SbBr3 [P-1]
functional: rVV10
longest distance from Br to its first shell of neighbours: 2.965 Å

MnCo2CuN [P4/mmm]
functional: r²SCAN
magnetic moment: 1.32 μB per atom

WRu3Si4 [R3], on the lattice of WRu3Ge4
functional: r²SCAN
density of states within about 0.2 eV of the Fermi level: 0.605 states/eV per atom

MgHg2ZnTe4 [R3m]
functional: r²SCAN+D3(BJ)-ATM
formation energy: -0.46 eV per atom

Ti2NbIr9 [P-3m1]
functional: MS1
density of states within about 0.4 eV of the Fermi level: 0.579 states/eV per atom

α-CsPbCl3
functional: HSE
remark: without LO-TO splitting
highest zone-center phonon: 104 cm⁻¹

Mg3Zn3S4Se2 [P3m1]
functional: GGA-PBEsol
elastic constant C13: 41.91 GPa
elastic constant C33: 104.8 GPa
elastic constant C44: 18.20 GPa
Poisson's ratio (Hill average): 0.342
longitudinal speed of sound in a polycrystal: 5.126 km/s
transverse speed of sound in a polycrystal: 2.514 km/s

MgZnSn2As4 [I-4]
functional: GGA-PBEsol
elastic constant C44: 34.85 GPa
Poisson's ratio (Hill average): 0.299
longitudinal speed of sound in a polycrystal: 4.268 km/s
transverse speed of sound in a polycrystal: 2.287 km/s
elastic Debye temperature: 255.9 K

Ba2CoIr3Cu2 [Pm]
functional: r²SCAN
mean distance from Ir to its 6 nearest neighbours: 2.525 Å
mean distance from Co to its 6 nearest neighbours: 2.483 Å

Cs2Cu2SSe [Amm2]
functional: r²SCAN+D3(BJ)-ATM
lowest optical phonon at the zone centre (negative if imaginary): 25.24 cm⁻¹
mean electronic relative permittivity: 4.036
long-wavelength refractive index (mean over directions): 2.009

LiMoOsAl [F-43m], +1.2% biaxial strain in the (001) plane
functional: HSE
lowest optical phonon at the zone centre (negative if imaginary): 167.7 cm⁻¹

Ge3C [R-3m]
functional: PET-OMat-S (machine-learned potential)
bulk modulus: 82 GPa